{"compound": "monoclinic ErKO₈W₂", "space_group": "C2/c", "method": "r2SCAN", "elastic stiffness constant C11 [GPa]": 139, "elastic stiffness constant C12 [GPa]": 63.5, "elastic stiffness constant C13 [GPa]": 79.2, "elastic stiffness constant C22 [GPa]": 186, "elastic stiffness constant C23 [GPa]": 94.9, "elastic stiffness constant C33 [GPa]": 183}
{"compound": "trigonal AgPt₆Zn₁₀", "space_group": "P3̄1m", "method": "r2SCAN", "N(E_F) [per eV per atom]": 0.32}
{"compound": "orthorhombic As₄Sr₃", "space_group": "Fdd2", "method": "r2SCAN + spin-orbit coupling", "SOC-induced valence-band spin splitting [meV]": 1, "conduction band spin-splitting energy [meV]": 1, "conduction-band spin-splitting coefficient α [eV Å]": 0.11}
{"compound": "monoclinic C₃H₆N₄O₃", "space_group": "C2/c", "method": "r2SCAN+rVV10", "formation energy from the elements [eV/atom]": -0.64}